[DFT-r2SCAN] TlBiO2 (Pmm2): magnetization M = 0.00 μB per atom
[DFT-r2SCAN] hexagonal Zr2CTe (P6_3/mmc, No. 194): magnetization M = 0.00 μB per atom
[DFT-r2SCAN] orthorhombic ordered Ba0.5Ca0.5ZrO3 (Pmn2_1, No. 31): magnetization M = 0.00 μB per atom
[r2SCAN+rVV10] cubic La4SnSe3 (Pm-3m, No. 221): magnetization M = 0.00 μB per atom
[DFT-r2SCAN] zircon-type thorium orthogermanate: magnetization M = 0.00 μB per atom
[DFT-r2SCAN] tetragonal Na2Hg3PbBi4 (P4/mmm, No. 123): magnetization M = 0.00 μB per atom
[DFT-r2SCAN] KNbN2 (I-42d): magnetization M = 0.00 μB per atom
[DFT-r2SCAN] rhombohedral actinium oxyfluoride (R-3m, No. 166): magnetization M = 0.00 μB per atom
[r2SCAN+rVV10] monoclinic Y2O2(C4O4) (C2/m, No. 12): magnetization M = 0.00 μB per atom
[DFT-PBEsol] W2BeB3 (Pmm2): magnetization M = 0.00 μB per atom
[DFT-PBE] NbFeCo2 (P4/mmm): magnetization M = 0.43 μB per atom
[DFT-r2SCAN] orthorhombic RbSbSiO5 (Pna2_1, No. 33): magnetization M = 0.00 μB per atom
[DFT-r2SCAN] monoclinic Cu4Mg3Ta2O10 (C2/m, No. 12): magnetization M = 0.00 μB per atom
[DFT-r2SCAN] Cs2SnSb2 (Ibam): magnetization M = 0.00 μB per atom
[r2SCAN+rVV10] CaI2 (C2/m): magnetization M = 0.00 μB per atom
[r2SCAN+rVV10] trigonal Pb3Te2Se (P-3m1, No. 164): magnetization M = 0.00 μB per atom
[DFT-r2SCAN] Ti3O (R-3): magnetization M = 0.00 μB per atom
[DFT-r2SCAN] rhombohedral Th6Si5Te3 (R-3m, No. 166): magnetization M = 0.00 μB per atom
[DFT-r2SCAN] cubic AcPd2Pb (Fm-3m, No. 225): magnetization M = 0.00 μB per atom
[DFT-r2SCAN] trigonal ThSnC3 (P-3m1, No. 164): magnetization M = 0.00 μB per atom
[r2SCAN+rVV10] orthorhombic dirubidium tetraborate (Fdd2, No. 43): magnetization M = 0.00 μB per atom
[r2SCAN+rVV10] Rb3V5O14 (P31m): magnetization M = 0.00 μB per atom
[DFT-PBE] tetragonal Li2CaTiO4 (I-42m, No. 121): magnetization M = 0.00 μB per atom
[r2SCAN+rVV10] tetragonal BaMgHg2 (P4/mmm, No. 123): magnetization M = 0.00 μB per atom